DFT results

Crystal	Space group	Case	Method	Remark	Result	experimental value
triclinic FeN$_{4}$(110) surface	P$\bar{1}$	5.3 Å thick film	MVS	-	net magnetization 0.7 μB/atom	-
monoclinic Cd$_{5}$SSe$_{4}$	Cm	-	PET-OMat-S (machine-learned potential)	-	average volume per atom 29 Å3/atom	-
tetragonal HfTa$_{2}$Si$_{2}$	P4/mbm	neutral antisite silicon on the hafnium sublattice, 40-atom supercell, referenced to the pure elements	DFT (r2SCAN)	-	formation enthalpy 3.3 eV	-
rhombohedral InGa$_{4}$P$_{2}$Sb$_{3}$	R3m	neutral antimony monovacancy (site 1 of 3), periodic cell with 30 atoms	BLYP	-	density of states within about 0.4 eV of the Fermi energy 0.214 states/eV per atom	-
monoclinic Pt$_{2}$S$_{3}$Se	Cm	nanosheet, layer count 1	optB88-vdW	doubtful: it includes the strain energy of another functional's geometry	E$_{f}$ -0.4 eV/atom	-
orthorhombic Ta$_{3}$Nb$_{2}$Fe	Cmmm	neutral tantalum monovacancy (next to 2 Fe, 6 Nb and 6 Ta), periodic cell with 24 atoms	DFT (r2SCAN)	-	density of states within about 0.4 eV of the Fermi energy 1.079 states/eV per atom; spin polarization around the Fermi energy 3.55 %; net magnetic moment of the simulation cell (spin only) 3.313 μB; largest atomic spin magnetic moment 2.291 μB	-
hexagonal HfWRuC	P$\bar{6}$m2	chromium-on-tungsten substitution, 1/8 substitution	hybrid DFT (HSE06)	-	density of states within about 0.4 eV of the Fermi energy 0.425 states/eV per atom	-
monoclinic SnTe$_{2}$	C2/m	selenium-on-tellurium substitution, 1/16 substitution	SevenNet-0 (machine-learned potential)	doubtful: it includes the strain energy of another functional's geometry	ΔE$_{sub}$ -0.2 eV	-
Pd$_{2}$Au$_{5}$Ag$_{2}$	-	(001)-cut slab, film thickness ~8 Å, plane indexed on the ordered lattice, Zn replacing the outermost Au atoms	DFT (r2SCAN)	-	density of states within about 0.2 eV of the Fermi energy 0.326 states/eV per atom	-
orthorhombic SnO	Pmn2$_{1}$	-	hybrid DFT (HSE06)	-	calculated band gap E$_{g}$ 2.1 eV	SnO (P4/nmm): band gap = 0.7 eV (indirect, optical absorption)
Mg8Au3Sn2	Cmmm	(010) surface, 20.5 Å film	DFT (r2SCAN)	-	WF 4.5 eV	-
monoclinic Pb$_{8}$S$_{5}$Se$_{3}$	Cm	antimony-on-selenium substitution (site 3 of 3), dopant: Sb, 16.7%	DFT-PBEsol	doubtful	net magnetic moment of the simulation cell (spin only) 0.159 μB; largest atomic spin magnetic moment 0.037 μB	-
Cd3Zn4S4Se3	R3m	-	hybrid DFT (HSE06)	-	calculated largest gap near E$_{F}$ 1.765 eV; calculated HOMO-LUMO energy gap ΔE$_{HL}$ 1.765 eV	-
rhombohedral Zr$_{3}$O	R$\bar{3}$c	sodium-on-zirconium substitution, 1/24 substitution	DFT-PBEsol	-	density of states within about 0.4 eV of the Fermi energy 0.667 states/eV per atom	-
VCo6Ge6	P6/mmm	(10-11) surface, 11.2 Å film	DFT-PBEsol	-	density of states within about 0.2 eV of the Fermi energy 0.798 states/eV per atom; spin polarization around the Fermi energy 12.81 %; largest atomic spin magnetic moment 1.133 μB	-
trigonal AgMnSe$_{2}$(10$\bar{1}$0) surface	P$\bar{3}$m1	9.8 Å thick film	r²SCAN+rVV10	-	density of states within about 0.2 eV of the Fermi energy 0.288 states/eV per atom; spin polarization around the Fermi energy 99.59 %; largest atomic spin magnetic moment 4.294 μB	-
NaClF2	R-3m	-	DFT-PBEsol	-	lattice constant a 3.729 Å; c-axis lattice parameter 17.06 Å; calculated density 2.338 g/cc; average nearest-neighbour interatomic distance 1.998 Å; minimum interatomic distance 1.877 Å	-
orthorhombic CuGeO$_{3}$	-	-	DFT (r2SCAN)	not the ground state	largest atomic spin magnetic moment 0.714 μB	-
cubic perovskite BaNbO$_{3}$	Pm$\bar{3}$m	germanium-on-niobium substitution, dopant: Ge, 12.5%	OFR2	-	density of states within about 0.4 eV of the Fermi energy 0.276 states/eV per atom	-
orthorhombic SnO$_{2}$	Pnma	-	sX-LDA	-	calculated band gap E$_{g}$ 2.5 eV	SnO2 (tetragonal, P42/mnm): band gap = 3.54 eV (300 K)
rhombohedral Sc$_{4}$Au$_{3}$In(11$\bar{2}$0) surface	R$\bar{3}$m	12.0 Å thick film	DFT-PBEsol	-	density of states within about 0.2 eV of the Fermi energy 0.883 states/eV per atom	-
monoclinic Al$_{5}$P$_{3}$As$_{2}$(010) surface	Cm	7.8 Å thick film	hybrid DFT (HSE06)	-	conduction band minimum below the vacuum level 4.1 eV	-
tetragonal MnFeAl	I4mm	-	PET-OMat-S (machine-learned potential)	-	C$_{44}$ 162.6 GPa; ν (Hill average) 0.225; longitudinal sound speed in the polycrystalline material 6.620 km/s; aggregate shear-wave velocity V$_{S}$ 3.943 km/s; elastic Debye temperature θ$_{D}$ 574.0 K	-
tetragonal Zr$_{2}$Pd$_{9}$Cu	P4/mmm	neutral palladium monovacancy (site 4 of 4), 24-atom supercell, referenced to the pure elements	DFT-PBEsol	-	formation enthalpy 1.9 eV	-
monoclinic Li$_{3}$TaO$_{4}$	C2/m	neutral oxygen monovacancy (next to 5 Li and 1 Ta), 48-atom supercell, referenced to the pure elements	optB88-vdW	doubtful: it includes the strain energy of another functional's geometry	formation enthalpy 6.2 eV	-
TiNbW2Al12	Pmmm, #47	Nb_W^0 defect, 32-atom cell	r²SCAN+SOC	-	density of states within about 0.4 eV of the Fermi energy 0.230 states/eV per atom	-
CaCuAl	Pnma	(100) surface, 10.5 Å film	GAM	-	density of states within about 0.2 eV of the Fermi energy 0.485 states/eV per atom	-
orthorhombic YB(100) surface	Cmcm	5.3 Å thick film	DFT (r2SCAN)	-	average nearest-neighbour interatomic distance 2.119 Å; film thickness t from the outermost nuclear positions 3.494 Å; minimum interatomic distance 1.636 Å	-
tetragonal Ca$_{2}$Ni$_{3}$ZnSi$_{4}$	P$\bar{4}$m2	neutral silicon monovacancy (site 1 of 3), periodic cell with 30 atoms	DFT-PBEsol	-	density of states within about 0.4 eV of the Fermi energy 0.494 states/eV per atom	-
rhombohedral TaIrCuNi$_{3}$	R3m	-	hybrid DFT (HSE06)	-	E$_{f}$ -0.2 eV/atom	-
Mn3C2	R-3c	-	DFT (LDA)	-	net magnetization 1.0 μB/atom	-
monoclinic ScIn$_{2}$GaN$_{4}$(010) surface	Cm	8.0 Å thick film	HISS	-	VBM depth below vacuum 4.9 eV	-